First-principles data

crystal	space group	system	method	remark	result	measured
ordered Cd0.5Zn0.5Se	P3m1	I_Se center (next to 3 Cd and 1 Zn), 1 in 18	SevenNet-0 (machine-learned potential)	-	substitution energy 0.3 eV	-
LiSr4Mg	I422	neutral Va_Li center, 24-atom cell, from the pure elements	DFT (PBEsol)	-	formation energy 0.4 eV	-
AgPdAl2(110) surface	Fm-3m	6.6 Å film	DFT (PBE)	-	calculated band gap 0.0 eV	-
AgAuS	Cmcm	-	WC	-	calculated band gap 0.5 eV	-
YPbPS(110) surface	P4/mmm	5.8 Å film	PET-OMat-S (machine-learned potential)	-	surface energy 0.4 J/m2	-
gadolinium(III) oxide(0001) surface	R-3c	10.1 Å film	DFT (PBEsol)	-	magnetic moment 2.8 μB/atom	-
Na3Y3Se2S4	P-1	-	DFT (PBEsol)	-	volume 23 Å³/atom	-
Zr2CN	P4/mmm	-	DFT-LDA	doubtful: it includes the strain energy of another functional's geometry	energy of mixing from ZrN and ZrC in the Fm-3m structure -43.97 meV/atom	-
Bi6Te6SeS2	-	sheet	DFT (PBEsol)	-	formation energy -0.3 eV/atom	-
PbSi2Ge3(010) surface	Imm2	12.2 Å film	DFT (PBEsol)	-	mean distance to the nearest neighbour 2.465 Å; distance between the film's outermost nuclei 11.51 Å; shortest distance between two atoms 2.382 Å	-
α-cristobalite silicon dioxide(001) surface	-	5.3 Å film	RPBE	-	ionization potential 8.0 eV	SiO2 (amorphous): ionisation energy 9.4 eV
La3LuO6	P3m1	(11-20) surface, 5.8 Å film	DFT (PBE)	-	ionization potential 3.8 eV	-
molybdenum monophosphide(11-20) surface	P-6m2	6.4 Å film	DFT (PBEsol)	-	surface energy 2.6 J/m2	-
CoAuSe4(010) surface	P2_1/c	12.0 Å film	DFT (r2SCAN)	-	density of states within about 0.2 eV of the Fermi level 0.449 states/eV per atom; spin polarisation near the Fermi level 0.14 %; largest spin moment on one atom 1.511 μB	-
aragonite-type lead(II) carbonate(010) surface	-	5.2 Å film	DFT (PBEsol)	-	electron affinity 2.9 eV	-
TiW2	Cmmm	neutral Va_W center (site 3 of 3), 36-atom cell	DFT (r2SCAN)	-	density of states within about 0.4 eV of the Fermi level 0.931 states/eV per atom	-
Cu2TlSe2(101) surface	I4/mmm	11.0 Å film	PET-MAD-S 1.6 (machine-learned potential)	-	surface energy 0.4 J/m2	-
HfFeGe	P31m	-	DFT-LDA	-	density of states within about 0.4 eV of the Fermi level 0.706 states/eV per atom	-
thallium indium sulfide-II(11-20) surface	-	5.8 Å film	DFT (PBEsol)	-	ionization potential 4.8 eV	-
La3Al11	C2/m	Y_La center (site 2 of 2), 1 in 6	DFT (PBEsol)	-	lattice constant a 13.69 Å; lattice constant b 10.03 Å; lattice constant c 4.373 Å; mean distance from the doped site to its 16 nearest neighbours 3.307 Å; change in volume per atom -1.208 %	-
V2Cl(001) surface	C222	17.2 Å film	DFT (PBE)	-	density of states within about 0.2 eV of the Fermi level 1.462 states/eV per atom	-
ZrSnSe4	P-3m1	Ti_Sn center, 1 in 4	r²SCAN+D3(BJ)	-	lattice constant a 3.783 Å; lattice constant c 12.31 Å; mean distance from the doped site to its 6 nearest neighbours 2.604 Å; change in volume per atom -1.782 %	-
MnP-type chromium monophosphide(001) surface	-	8.9 Å film	DFT (PBE)	doubtful	work function 4.9 eV	-
β-germanium(IV) nitride(0001) surface	-	4.7 Å film	PBE0@PBE	-	electron affinity 5.3 eV	-